Calculated properties

According to r2SCAN, orthorhombic lanthanum gold oxide LaAuO$_3$ (Pbcm) has an E$_f$ of -2.1 eV/atom.
According to HSEsol, monoclinic lead titanium oxide PbTi$_2$O$_6$ (C2/m) has an E$_f$ of -2.5 eV/atom.
At the r2SCAN level, Ba2CaC6O6N6 (R-3) shows an E$_f$ of -1.4 eV/atom.
According to r2SCAN+rVV10, orthorhombic LaSbS$_3$ (Pnma) has an E$_f$ of -1.4 eV/atom.
According to r2SCANh, PrLuO$_3$ perovskite has an E$_f$ of -3.7 eV/atom.
At the r2SCAN level, monoclinic niobium oxide Nb$_2$O$_5$ (C2) shows an E$_f$ of -2.5 eV/atom. Experimentally, Nb2O5 (phase not stated) has a formation enthalpy of -2.81 eV/atom (298 K).
At the r2SCAN level, Sc5Ge4 (Pnma) shows an E$_f$ of -0.9 eV/atom.
According to HSE06, trigonal lead tin oxide PbSn$_3$O$_8$ (P3$_2$21) has an E$_f$ of -1.1 eV/atom.
At the r2SCAN level, Li4ScPd3 (Immm) shows an E$_f$ of -0.5 eV/atom.
At the HSE06 level, monoclinic scandium gallium nitride ScGa$_3$N$_4$ (Cm) shows an E$_f$ of -0.8 eV/atom.
According to r2SCAN+U, orthorhombic NiB$_4$O$_7$ (Cmcm) has an E$_f$ of -2.4 eV/atom.
At the r2SCAN+rVV10 level, tetragonal Cd$_4$TeSe$_2$S (I-42m) shows an E$_f$ of -0.7 eV/atom.
At the r2SCAN level, orthorhombic MgSe$_2$O$_5$ (Pbcn) shows an E$_f$ of -1.4 eV/atom.
At the HSE06 level, monoclinic LaTaO$_4$ shows an E$_f$ of -3.4 eV/atom.
At the r2SCAN level, orthorhombic calcium magnesium hydride Ca$_3$MgH$_2$ (Cmcm) shows an E$_f$ of -0.3 eV/atom.
At the r2SCAN+U level, RaLaMn2O6 (P4/mmm) shows an E$_f$ of -2.7 eV/atom.
According to r2SCAN0, cubic KY$_3$F$_{10}$ has an E$_f$ of -4.4 eV/atom.
According to r2SCAN+rVV10, KNi3S3 (P63/m) has an E$_f$ of -0.7 eV/atom.
According to r2SCAN, tetragonal intermetallic Mg$_2$ZrSn (P4/nmm) has an E$_f$ of -0.1 eV/atom.
At the r2SCAN level, monoclinic Pb$_3$(BO$_3$)$_2$ (C2/m) shows an E$_f$ of -1.9 eV/atom.
At the r2SCAN level, orthorhombic lanthanum zinc oxide La$_2$ZnO$_4$ (Pnma) shows an E$_f$ of -3.1 eV/atom.
At the r2SCAN level, monoclinic scandium molybdenum nitride Sc$_5$MoN$_6$ (C2/m) shows an E$_f$ of -1.9 eV/atom.
According to r2SCAN+rVV10, trigonal K$_2$SnAs$_2$S$_6$ (P-3) has an E$_f$ of -0.7 eV/atom.
At the r2SCAN level, hexagonal yttrium tantalum boride YTaB$_4$ (P6/mmm) shows an E$_f$ of -0.8 eV/atom.